Computed values

Formula, Space group, Functional, Result
Sc2Fe17C2, C2/m, r2SCAN, "electrons per atom (filled shells, Sc 3d) 1.8; band centre from the Fermi level (filled shells, Sc 3d) -2.12 eV; electrons per atom (filled shells, Fe 3d) 6.7; band centre from the Fermi level (filled shells, Fe 3d) -2.61 eV; electrons per atom (filled shells, C 2p) 3.5; band centre from the Fermi level (filled shells, C 2p) -4.65 eV"
ThMgSn, I4/mmm, r2SCAN, interband ε2 (3 eV) 17; interband ε2 (5 eV) 9.7
Ba2Zn3Al4Ge, P-4m2, r2SCAN, absorption of a small sphere in water (400 to 700 nm) 13 μm²/μm³; absorption of a small sphere in water (700 to 1350 nm) 6.2 μm²/μm³
EuCl3, P2_1/m, r2SCAN+rVV10, volume 24.6 Å³ per atom
Rb2Er2TeS6, C2/m, r2SCAN+rVV10, formation energy -1.58 eV per atom
BaRh4Ge6, I-42m, r2SCAN, absorption of a small sphere in water (400 to 700 nm) 10 μm²/μm³; absorption of a small sphere in water (700 to 1350 nm) 3.4 μm²/μm³
Ba3ZnTe2O9, P-3m1, r2SCAN, interband ε2 (3 eV) 0.44; interband ε2 (5 eV) 1.3
TaRuTe4, Pmn2_1, HSE06, calculated band gap 0.00 eV
InSnSb, Cm, HSE06, calculated band gap 0.00 eV
Nb5S2, I4/mmm, r2SCAN+rVV10, states at the Fermi level 0.68 per eV per atom
cubic CaTa2O6, -, r2SCAN, mean Bader charge (Ca) 1.64 e; mean Bader charge (Ta) 3.06 e; mean Bader charge (O) -1.29 e
La7In3, Immm, r2SCAN, "electrons per atom (filled shells, La 5d) 2.2; band centre from the Fermi level (filled shells, La 5d) -1.15 eV; electrons per atom (filled shells, La 4f) 0.1; band centre from the Fermi level (filled shells, La 4f) -0.77 eV; electrons per atom (filled shells, In 5s) 1.2; band centre from the Fermi level (filled shells, In 5s) -5.21 eV"
InGaS3, P1, r2SCAN+rVV10, formation energy -0.75 eV per atom
TiSnF6, C2/c, r2SCAN shifted to the HSE06 gap, refractive index at long wavelengths 1.73; electronic permittivity 2.98; refractive index at 589 nm 1.77; birefringence at long wavelengths 0.031; birefringence at 589 nm 0.038; Abbe number 24
PdPtAu, C2/m, r2SCAN, field gradient Vzz (Pd) -1.92 ×10²¹ V/m²; field gradient's asymmetry (Pd) 0.41; quadrupole coupling size (Pd) 30.7 MHz; highest NQR line (Pd) 8.92 MHz
RbMgPuTe3, P2_1/m, r2SCAN+rVV10, electron density of states mass 10 m_e; effective density of conduction states at 300 K 8.5e+20 per cm³; distance to the next conduction band of its spin 0.00 eV; hole mass 0.75 m_e; hole density of states mass 2.6 m_e; effective density of valence states at 300 K 1.1e+20 per cm³
BaCd2CoF8, P2/m, r2SCAN+U, volume 15.0 Å³ per atom
Mg5In6Al, Immm, r2SCAN, states at the Fermi level per eV per atom of its element (In 5s) 0.10; states at the Fermi level per eV per atom of its element (In 5p) 0.37; states at the Fermi level per eV per atom of its element (Al 3p) 0.28
CeSbOS2, P2_1/m, r2SCAN+rVV10, plasma frequency 1.95 eV; rms Fermi velocity 1.99 ×10⁵ m/s; resistivity times mean free path 55.6 ×10⁻¹⁶ Ω m²; lowest plasma frequency 0.19 eV; highest plasma frequency 2.82 eV; resistivity times mean free path along best axis 28.6 ×10⁻¹⁶ Ω m²
Gd3Y13O24, C2, r2SCAN, magnetisation 0.14 T
RaWO4, I4_1/a, r2SCAN, mean Bader basin volume (Ra) 27.8 Å³; mean Bader basin volume (W) 11.2 Å³; mean Bader basin volume (O) 17.2 Å³
Mg3MnBr8, R-3m, r2SCAN+U+rVV10, mean electron effective mass 4.50 electron masses
GaP3O9, Cc, r2SCAN, gap slope with pressure 79.4 meV/GPa; calculated gap slope with log volume -5.35 eV; calculated least direct gap slope with log volume -4.29 eV; hydrostatic bulk modulus 67.5 GPa
NpAuGa, P6_3/mmc, r2SCAN, field gradient Vzz (Ga) 9.53 ×10²¹ V/m²; field gradient's asymmetry (Ga) 0.02; quadrupole coupling size (Ga) 39.4 MHz; highest NQR line (Ga) 19.7 MHz